DFT results

Formula	Symmetry	Case	Method	Result
Ge3Ir4La2Sb	P-4m2	-	r2SCAN	NN Ir–Ge separation 2.46 Å; NN Ir–Sb separation 2.57 Å; NN La–Ir separation 3.30 Å
LiSc2MgHg4	R-3m	-	r2SCAN	unscreened Drude plasma frequency ħω_p 5.13 eV; unscreened plasma energy (minimum over polarisation directions) 5.01 eV; energy of the lowest-lying plasmon 8.73 eV; plasmonic FOM (−Re ε/Im ε) at 633 nm 0.11; solar absorptance of an opaque sample 38 %; VLT (10 nm film) 32 %
Au4InSb	Cm	-	r2SCAN	absorption cross section per particle volume (C_abs/V) for a small sphere immersed in water, 400 to 700 nm 15 μm²/μm³; absorption cross section per particle volume (C_abs/V) for a small sphere immersed in water, 700 to 1350 nm 3.0 μm²/μm³
Al8MgNi4	I4/mmm	-	r2SCAN	average volume per atom 13.8 Å³ per atom
AlGe3Sr4	Pmm2	-	r2SCAN	unscreened Drude plasma frequency ħω_p 2.18 eV; unscreened plasma energy (minimum over polarisation directions) 0.50 eV; energy of the lowest-lying plasmon 11.74 eV; solar absorptance of an opaque sample 60 %; VLT (10 nm film) 31 %; hyperbolic spectral bandwidth Δ(ħω) 0.33 eV
N2Sn3Sr9	P-3m1	119Sn Mössbauer spectroscopy	r2SCAN	⟨δ⟩ relative to CaSnO3 or SnO2 1.83 mm/s
ErMgPd	P-62m	-	r2SCAN	second-order elastic constant C11 104 GPa; second-order elastic constant C12 65.8 GPa; second-order elastic constant C13 69.7 GPa; second-order elastic constant C33 98.6 GPa; second-order elastic constant C44 25.4 GPa
CuGa3Pd4Sr2	P-4m2	-	r2SCAN	interband ε2 at 3 eV 7.1; interband ε2 at 5 eV 4.0
Nb4S8Sb	P63/mmc	-	r2SCAN	interband ε2 at 3 eV 11; interband ε2 at 5 eV 11
Pt5Ti4Zn	P4/mmm	-	r2SCAN	modulus of rigidity (G) 96.2 GPa; Young's modulus of elasticity 250 GPa; Poisson's ratio ν 0.30; ρ_calc 13.5 g/cm^3; B 207 GPa; universal elastic anisotropy (AU) 0.60
CrFe3Ti4	P4/mmm	-	r2SCAN	mean net atomic charge of Ti from Bader analysis 1.22 e; mean net atomic charge of Cr from Bader analysis -0.85 e; mean net atomic charge of Fe from Bader analysis -1.34 e
CrK2MnN4	C2	-	r2SCAN	total magnetic moment per atom 0.14 μB/atom